DFT results

compound	symmetry	functional	remark	result
beta-silver mercury iodide	-	at 0 K, r2SCAN	-	largest clamped Pockels coefficient r 14.36 pm/V; clamped n³r in the best direction 160.6 pm/V; largest clamped n³r over the permittivity along the field 18.32 pm/V
La2Si3B	Imm2	r2SCAN+rVV10	-	density 5.31 g/cm³; cohesive energy 5.48 eV/atom; states at Fermi level 0.378 per eV per atom
rhombohedral LuRbS2	R-3m	r2SCAN+rVV10	without LO-TO splitting	highest zone-center phonon 290 cm⁻¹
hexagonal CHf3	P6_3/mmc	r2SCAN meta-GGA	-	volume 17.8 Å³ per atom